{"compound": "Sr2TiO4 (001)/In (101) interface", "method": "r2SCAN+rVV10", "remark": "this method failed a lab check: a work of adhesion's change between two substrates", "work of separation [J/m²]": 0.74, "work of adhesion (at most twice the metal's surface energy) [J/m²]": 0.74, "contact angle [degrees]": 65}
{"compound": "Fm-3m BaS(100) on Pnna GeAsSe(001)", "method": "r2SCAN+rVV10", "work of separation [J/m²]": 0.35, "shortest distance across [Å]": 3.29, "interface dipole [eV]": -0.53}
{"compound": "tetragonal TiAl3 (101)/trigonal InSiTe3 (0001) interface", "method": "r2SCAN+rVV10", "remark": "this method failed a lab check: work of separation", "work of separation [J/m²]": 1.28}
{"compound": "NaCl-type ThP (100)/bcc Cr (100) interface", "method": "r2SCAN+rVV10", "work of separation [J/m²]": 2.27, "shortest distance across [Å]": 2.49, "contact potential [eV]": -0.93}
{"compound": "hexagonal GaN (11-20)/normal spinel MgIn2S4 (100) interface", "method": "r2SCAN+rVV10", "work of separation [J/m²]": 1.02, "shortest distance across [Å]": 2.10, "interface dipole [eV]": -1.29}
{"compound": "Fm-3m SrF2(111) on R-3m KLaS2(0001)", "method": "r2SCAN+rVV10", "work of separation [J/m²]": 0.41, "shortest distance across [Å]": 2.69, "interface dipole [eV]": 1.44}
{"compound": "hexagonal Cr2AlC (10-10)/tetragonal Ba2Nb5O9 (001) interface", "method": "r2SCAN+rVV10", "work of separation [J/m²]": 1.11, "shortest distance across [Å]": 1.81, "contact potential [eV]": 1.36}
{"compound": "I41/amd Sn(100) on Pnma YScO3(001)", "method": "r2SCAN+rVV10", "remark": "this method failed a lab check: work of separation", "work of separation [J/m²]": 0.90}
{"compound": "I4/mcm Ta2Ni(110) on Im-3m Ta(110)", "method": "r2SCAN+rVV10", "work of separation [J/m²]": 5.14, "shortest distance across [Å]": 2.64, "contact potential [eV]": -1.00}
{"compound": "monoclinic HfO2 (10-1)/cubic ZnTe (110) interface", "method": "r2SCAN+rVV10", "work of separation [J/m²]": 0.76, "shortest distance across [Å]": 1.85, "interface dipole [eV]": -0.91}
{"compound": "tetragonal ZrH2 (101)/trigonal NiTe2 (0001) interface", "method": "r2SCAN+rVV10", "work of separation [J/m²]": 1.30, "shortest distance across [Å]": 2.74, "contact potential [eV]": -0.79}
{"compound": "hexagonal V2AlC (0001)/trigonal ThCu2P2 (0001) interface", "method": "r2SCAN+rVV10", "remark": "this method failed a lab check: work of separation", "work of separation [J/m²]": 3.08}